Computed values

HSE06 on r²SCAN geometries gives an O atom (bonded to 1 In and 2 Ga; 3.00 Å from the defect) at an O vacancy holding one H (charge -1; as H on metal; the missing O was bonded to 1 In, 1 Ga and 1 Zn; nearest metals Ga at 1.5 Å, Zn at 1.7 Å, In at 2.3 Å, Zn at 3.0 Å and Zn at 3.3 Å) in a-InGaZnO₄ at a low density of 5.24 g/cm³ (remark: such values missed their lab check; a learned potential made the glass; it may ionize in a larger cell; metals trap two of the electrons, and in HSE06 such forms are almost never as stable as charge +1) a quadrupole coupling C_Q of ¹⁷O of 5.27 MHz. LAK on r²SCAN geometries gives an O atom (bonded to 2 Ga and 1 Zn; 3.24 Å from the defect) at an O vacancy holding one H (charge +1; as H on metal; the missing O was bonded to 1 Ga and 3 Zn; nearest metals Zn at 1.6 Å, Ga at 2.3 Å, Zn at 2.5 Å, Ga at 3.0 Å and Zn at 3.2 Å) in amorphous oxide with a metal composition of In:Ga:Zn = 1:3:6 (remark: such values missed their lab check; a learned potential made the glass) a quadrupole coupling C_Q of ¹⁷O of 4.25 MHz. r²SCAN gives an O atom (bonded to 2 In and 2 Ga; 3.40 Å from the defect) at interstitial H (charge -1; as a hydroxyl; nearest metals Ga at 2.7 Å, Ga at 2.7 Å, In at 2.8 Å, In at 2.8 Å and Ga at 3.2 Å) in In-Ga-O in the amorphous phase (In:Ga at. ratio 3:1) (remark: such values missed their lab check; a learned potential made the glass; metals trap two of the electrons, and in HSE06 such forms are almost never as stable as charge +1; includes a lasting rearrangement of the glass) a quadrupole coupling C_Q of ¹⁷O of -3.01 MHz and a field-gradient asymmetry η of 0.77. HSE06 on r²SCAN geometries predicts that an O atom (neighbours Ga at 1.88 Å (which has 4 O), Zn at 2.01 Å (4 O), Zn at 2.04 Å (4 O), Zn at 2.07 Å (4 O); 3.14 Å from the defect) at an O vacancy (charge +2; the missing O was bonded to 2 Ga and 1 Zn; nearest metals Ga at 3.0 Å, Zn at 3.0 Å, Ga at 3.0 Å, Ga at 3.0 Å and Ga at 3.7 Å) in Ga-Zn-O in the amorphous phase (Ga:Zn at. ratio 1:1) (remark: such values missed their lab check; a learned potential made the glass; includes a lasting rearrangement of the glass) has a quadrupole coupling C_Q of ¹⁷O of 2.94 MHz and a field-gradient asymmetry η of 0.85. LAK on r²SCAN geometries predicts that an O atom (bonded to 1 In and 3 Zn; 3.10 Å from the defect) at interstitial H (charge +1; as a hydroxyl; nearest metals Zn at 2.5 Å, Zn at 2.5 Å, In at 2.6 Å, Zn at 2.9 Å and Zn at 2.9 Å) in In-Zn-O in the amorphous phase (In:Zn at. ratio 1:1) (remark: such values missed their lab check; a learned potential made the glass) has a quadrupole coupling C_Q of ¹⁷O of 2.90 MHz. LAK on r²SCAN geometries predicts that an O atom (bonded to 1 In and 2 Ga; 3.34 Å from the defect) at interstitial H (charge +1; as a hydroxyl; nearest metals Ga at 2.3 Å, In at 2.6 Å, Ga at 2.7 Å, In at 2.9 Å and In at 2.9 Å) in amorphous In-Ga oxide (In:Ga = 1:5) (remark: such values missed their lab check; a learned potential made the glass) has a quadrupole coupling C_Q of ¹⁷O of 5.58 MHz. LAK on r²SCAN geometries gives an O atom (bonded to 3 Ga; 2.89 Å from the defect) at an O vacancy (charge +2; the missing O was bonded to 2 Ga and 1 Zn; nearest metals Zn at 2.4 Å, Ga at 2.5 Å, Ga at 2.8 Å, Ga at 2.9 Å and Zn at 3.3 Å) in Ga-Zn-O in the amorphous phase (Ga:Zn at. ratio 2:1) (remark: such values missed their lab check; a learned potential made the glass) a quadrupole coupling C_Q of ¹⁷O of 4.37 MHz. HSE06 on r²SCAN geometries predicts that an O atom (bonded to 3 Ga; 3.23 Å from the defect) at an O vacancy (charge 0; the missing O was bonded to 2 Ga and 1 Zn; nearest metals Zn at 1.6 Å, Ga at 1.7 Å, Ga at 2.3 Å, Ga at 2.8 Å and Zn at 3.7 Å) in amorphous oxide with a metal composition of In:Ga:Zn = 1:2:1 (remark: such values missed their lab check; a learned potential made the glass) has a quadrupole coupling C_Q of ¹⁷O of 3.86 MHz. HSE06 on r²SCAN geometries predicts that an O atom (bonded to 3 Ga; to 1 In and 2 Ga without the defect; 3.42 Å from the defect) at interstitial H (charge +1; as a hydroxyl; nearest metals Ga at 2.4 Å, In at 2.6 Å, Ga at 2.8 Å, Ga at 2.9 Å and In at 3.0 Å) in amorphous In-Ga oxide (In:Ga = 2:1) (remark: such values missed their lab check; a learned potential made the glass) has a quadrupole coupling C_Q of ¹⁷O of 4.62 MHz. r²SCAN predicts that an O atom (of a hydroxyl; neighbours Zn at 2.08 Å (which has 5 O), In at 2.17 Å (6 O), In at 2.32 Å (6 O); H at 0.981 Å; 0.98 Å from the defect) at interstitial H (charge -1; as a hydroxyl; nearest metals In at 2.2 Å, In at 2.5 Å, Zn at 2.5 Å, In at 2.9 Å and Zn at 3.2 Å) in In-Zn-O in the amorphous phase (In:Zn at. ratio 2:1) (remark: such values missed their lab check; a learned potential made the glass; it may ionize in a larger cell; metals trap two of the electrons, and in HSE06 such forms are almost never as stable as charge +1) has a quadrupole coupling C_Q of ¹⁷O of -6.07 MHz and a field-gradient asymmetry η of 0.50. r²SCAN predicts that an O atom (neighbours Ga at 1.81 Å (which has 4 O), Ga at 1.89 Å (5 O), Ga at 1.96 Å (5 O); 2.74 Å from the defect) at an O vacancy holding one H (charge +1; as H on metal; the missing O was bonded to 3 Ga; nearest metals Ga at 1.9 Å, Ga at 2.0 Å, Ga at 2.1 Å, Ga at 3.0 Å and Ga at 3.5 Å) in Ga-Zn-O in the amorphous phase (Ga:Zn at. ratio 5:1) (remark: such values missed their lab check; a learned potential made the glass) has a quadrupole coupling C_Q of ¹⁷O of 4.29 MHz and a field-gradient asymmetry η of 0.31. HSE06 on r²SCAN geometries gives an O atom (bonded to 4 In; 3.59 Å from the defect) at an O vacancy (charge +2; the missing O was bonded to 2 In and 1 Ga; nearest metals Ga at 1.3 Å, In at 2.4 Å, In at 2.5 Å, Zn at 2.9 Å and In at 3.3 Å) in amorphous oxide with a metal composition of In:Ga:Zn = 10:1:1 (remark: such values missed their lab check; a learned potential made the glass; includes a lasting rearrangement of the glass; the sign means little, as η is near 1) a quadrupole coupling C_Q of ¹⁷O of 1.15 MHz. HSE06 on r²SCAN geometries predicts that an O atom (bonded to 1 In, 1 Ga and 2 Zn; 2.67 Å from the defect) at interstitial H (charge -1; as H on metal; nearest metals In at 1.7 Å, Zn at 2.7 Å, Zn at 2.9 Å, Ga at 3.3 Å and Ga at 3.8 Å) in amorphous oxide with a metal composition of In:Ga:Zn = 2:3:1 (remark: such values missed their lab check; a learned potential made the glass; usually not the lowest form at this charge; includes a lasting rearrangement of the glass) has a quadrupole coupling C_Q of ¹⁷O of -1.67 MHz. LAK on r²SCAN geometries predicts that an O atom (bonded to 3 In and 1 Zn; 3.00 Å from the defect) at two interstitial H from a split H2 (charge 0; as one H on metal and a hydroxyl; the metals nearest to either H are Zn at 1.7 Å, Zn at 2.0 Å, In at 2.5 Å, In at 2.6 Å and In at 2.6 Å) in amorphous In-Ga-Zn oxide (In:Ga:Zn = 5:1:3) (remark: such values missed their lab check; a learned potential made the glass) has a quadrupole coupling C_Q of ¹⁷O of 2.15 MHz. r²SCAN gives an O atom (bonded to 3 Ga; 3.27 Å from the defect) at an O vacancy holding one H (charge -1; as H on metal; the missing O was bonded to 3 Ga; nearest metals Ga at 1.5 Å, Ga at 1.7 Å, Ga at 2.0 Å, Ga at 3.1 Å and Ga at 3.3 Å) in Ga₂O₃ with an amorphous structure (remark: such values missed their lab check; a learned potential made the glass; metals trap two of the electrons) a quadrupole coupling C_Q of ¹⁷O of 6.47 MHz and a field-gradient asymmetry η of 0.10. HSE06 on r²SCAN geometries predicts that an O atom (bonded to 4 In; 3.18 Å from the defect) at an O vacancy holding two H (charge +2; as one H on metal and a hydroxyl; the missing O was bonded to 3 In; nearest metals In at 2.1 Å, In at 2.1 Å, In at 2.2 Å, In at 3.0 Å and In at 3.5 Å) in amorphous oxide with a metal composition of In:Ga:Zn = 4:1:1 (remark: such values missed their lab check; a learned potential made the glass; the structure isn't a minimum in HSE06) has a quadrupole coupling C_Q of ¹⁷O of 1.72 MHz. HSE06 on r²SCAN geometries predicts that an O atom (bonded to 3 Ga; 3.34 Å from the defect) at an O vacancy holding two H (charge +2; as one H on metal and a hydroxyl; the missing O was bonded to 2 In and 1 Ga; nearest metals In at 2.0 Å, In at 2.1 Å, Ga at 2.8 Å, Ga at 3.0 Å and Ga at 3.4 Å) in amorphous oxide with a metal composition of In:Ga:Zn = 3:2:1 (remark: such values missed their lab check; a learned potential made the glass) has a quadrupole coupling C_Q of ¹⁷O of 5.34 MHz. r²SCAN gives an O atom (bonded to 1 In and 2 Zn; 3.91 Å from the defect) at an O vacancy holding one H (charge -1; as H on metal; the missing O was bonded to 1 In, 1 Ga and 1 Zn; nearest metals Ga at 1.5 Å, Zn at 1.9 Å, In at 2.0 Å, Zn at 3.4 Å and Zn at 3.7 Å) in amorphous oxide with a metal composition of In:Ga:Zn = 2:1:2 (remark: such values missed their lab check; a learned potential made the glass; it may ionize in a larger cell; metals trap two of the electrons, and in HSE06 such forms are almost never as stable as charge +1) a quadrupole coupling C_Q of ¹⁷O of 3.88 MHz and a field-gradient asymmetry η of 0.69. LAK on r²SCAN geometries gives an O atom (bonded to 3 In; 1.64 Å from the defect) at interstitial H (charge -1; as a hydroxyl; nearest metals In at 2.6 Å, In at 2.8 Å, In at 2.8 Å, In at 2.8 Å and In at 2.8 Å) in amorphous In-Zn oxide (In:Zn = 5:1) (remark: such values missed their lab check; a learned potential made the glass; it may ionize in a larger cell; metals trap two of the electrons, and in HSE06 such forms are almost never as stable as charge +1; includes a lasting rearrangement of the glass) a quadrupole coupling C_Q of ¹⁷O of 3.17 MHz. LAK on r²SCAN geometries predicts that an O atom (bonded to 2 In, 1 Ga and 1 Zn; 3.15 Å from the defect) at an O vacancy (charge +2; the missing O was bonded to 1 In, 1 Ga and 2 Zn; nearest metals Zn at 2.2 Å, Ga at 2.3 Å, Zn at 2.4 Å, In at 2.6 Å and Zn at 3.4 Å) in amorphous oxide with a metal composition of In:Ga:Zn = 2:1:3 (remark: such values missed their lab check; a learned potential made the glass) has a quadrupole coupling C_Q of ¹⁷O of 2.67 MHz. r²SCAN gives an O atom (bonded to 1 In and 2 Ga; 2.84 Å from the defect) at an O vacancy (charge 0; the missing O was bonded to 1 In and 2 Ga; nearest metals Ga at 1.6 Å, Ga at 1.8 Å, In at 2.5 Å, Ga at 3.0 Å and Zn at 3.2 Å) in amorphous oxide with a metal composition of In:Ga:Zn = 1:3:2 (remark: such values missed their lab check; a learned potential made the glass) a quadrupole coupling C_Q of ¹⁷O of 4.51 MHz and a field-gradient asymmetry η of 0.53. r²SCAN gives an O atom (bonded to 1 In and 2 Ga at 1.87 to 2.11 Å) in In-Ga-O in the amorphous phase (In:Ga at. ratio 1:2) (defect-free, quenched sample 3) (remark: such values missed their lab check; a learned potential made the glass) a quadrupole coupling C_Q of ¹⁷O of 6.10 MHz and a field-gradient asymmetry η of 0.56. HSE06 on r²SCAN geometries gives an O atom (bonded to 2 Ga and 1 Zn; 2.26 Å from the defect) at interstitial H (charge +1; as a hydroxyl; nearest metals Ga at 2.4 Å, Ga at 2.6 Å, In at 2.6 Å, Zn at 2.8 Å and In at 3.3 Å) in amorphous oxide with a metal composition of In:Ga:Zn = 1:4:1 (remark: such values missed their lab check; a learned potential made the glass; includes a lasting rearrangement of the glass) a quadrupole coupling C_Q of ¹⁷O of 3.83 MHz. r²SCAN gives an O atom (bonded to 2 In and 2 Zn; 3.01 Å from the defect) at interstitial H (charge -1; as a hydroxyl; nearest metals Zn at 2.2 Å, Zn at 2.4 Å, In at 2.5 Å, Zn at 2.7 Å and In at 2.7 Å) in amorphous oxide with a metal composition of In:Ga:Zn = 5:1:6 (remark: such values missed their lab check; a learned potential made the glass; it may ionize in a larger cell; metals trap two of the electrons, and in HSE06 such forms are almost never as stable as charge +1; the sign means little, as η is near 1) a quadrupole coupling C_Q of ¹⁷O of -1.41 MHz and a field-gradient asymmetry η of 0.93. r²SCAN predicts that an O atom (bonded to 2 In and 1 Ga; 2.61 Å from the defect) at an O vacancy with one H 2.6 Å away (charge -1; as H on metal; the missing O was bonded to 1 In, 1 Ga and 2 Zn; the metals nearest to the vacant site are Ga at 1.6 Å, In at 1.7 Å, Zn at 2.2 Å, Zn at 2.3 Å and Zn at 3.6 Å) in amorphous oxide with a metal composition of In:Ga:Zn = 2:1:1 (remark: such values missed their lab check; a learned potential made the glass; metals trap two of the electrons, and in HSE06 such forms are almost never as stable as charge +1) has a quadrupole coupling C_Q of ¹⁷O of 2.79 MHz and a field-gradient asymmetry η of 0.49. r²SCAN predicts that an O atom (bonded to 1 In and 3 Zn at 1.95 to 2.16 Å) in In-Zn-O in the amorphous phase (In:Zn at. ratio 1:2) (defect-free, quenched sample 5) (remark: such values missed their lab check; a learned potential made the glass) has a quadrupole coupling C_Q of ¹⁷O of 2.88 MHz and a field-gradient asymmetry η of 0.37. r²SCAN predicts that an O atom (bonded to 2 Ga and 1 Zn at 1.84 to 1.95 Å) in amorphous oxide with a metal composition of In:Ga:Zn = 1:1:4 (defect-free, quenched sample 5) (remark: such values missed their lab check; a learned potential made the glass; the sign means little, as η is near 1) has a quadrupole coupling C_Q of ¹⁷O of 5.36 MHz and a field-gradient asymmetry η of 0.90. r²SCAN gives an O atom (bonded to 4 Zn; 3.70 Å from the defect) at interstitial H (charge +1; as a hydroxyl; nearest metals Zn at 2.4 Å, Zn at 2.6 Å, Ga at 2.6 Å, In at 2.8 Å and Ga at 2.8 Å) in amorphous oxide with a metal composition of In:Ga:Zn = 1:1:2 (remark: such values missed their lab check; a learned potential made the glass) a quadrupole coupling C_Q of ¹⁷O of 1.92 MHz and a field-gradient asymmetry η of 0.71. r²SCAN predicts that an O atom (bonded to 1 In and 3 Zn at 1.90 to 2.16 Å) in amorphous In-Zn oxide (In:Zn = 1:3) (defect-free, quenched sample 7) (remark: such values missed their lab check; a learned potential made the glass) has a quadrupole coupling C_Q of ¹⁷O of 3.54 MHz and a field-gradient asymmetry η of 0.63. HSE06 on r²SCAN geometries predicts that an O atom (bonded to 3 Ga; 2.53 Å from the defect) at interstitial H (charge -1; as H on metal; nearest metals Ga at 1.7 Å, In at 1.9 Å, Ga at 2.9 Å, Ga at 3.0 Å and In at 3.5 Å) in In-Ga-O in the amorphous phase (In:Ga at. ratio 1:1) (remark: such values missed their lab check; a learned potential made the glass; usually not the lowest form at this charge) has a quadrupole coupling C_Q of ¹⁷O of 5.06 MHz. r²SCAN predicts that an O atom (neighbours Zn at 1.94 Å (which has 3 O), Zn at 1.96 Å (4 O), Zn at 2.01 Å (4 O), Zn at 2.03 Å (4 O); 2.75 Å from the defect) at an O vacancy holding one H (charge -1; as H on metal; the missing O was bonded to 5 Zn; nearest metals Zn at 2.0 Å, Zn at 2.0 Å, Zn at 2.2 Å, Zn at 2.4 Å and Zn at 2.5 Å) in Ga-Zn-O in the amorphous phase (Ga:Zn at. ratio 1:5) (remark: such values missed their lab check; a learned potential made the glass; it may ionize in a larger cell; metals trap two of the electrons, and in HSE06 such forms are almost never as stable as charge +1) has a quadrupole coupling C_Q of ¹⁷O of -3.23 MHz and a field-gradient asymmetry η of 0.56.